Calculated properties

- InGaAsSb (space group P2221): PET-MAD-S 1.6 (machine-learned potential) ΔE_f -0.3 eV/atom